{"compound": "m-HfO2", "system": "O monovacancy next to Ba incorporated on the Hf sublattice, charge -3, spin 1/2, on the O site with 3 Hf at a mean 2.08 Å, about C1 symmetry, nucleus: O with 4 Hf at 2.13 to 2.23 Å, 5.32 Å from the atom with the most spin", "method": "r2SCAN on HSE06 geometries", "oxygen-17 quadrupole coupling constant (QCC) [MHz]": -1.06, "spin density integrated over the atom's Voronoi cell [electrons]": 0.005}
{"compound": "α-Al2O3", "system": "Li incorporated on the Al sublattice, charge -1, spin 1/2, about C1 symmetry, nucleus: O with 4 Al at 1.87 to 2.01 Å, 2.49 Å from the atom with the most spin", "method": "r2SCAN on HSE06 geometries", "oxygen-17 quadrupole coupling constant (QCC) [MHz]": -0.97, "spin density integrated over the atom's Voronoi cell [electrons]": 0.130}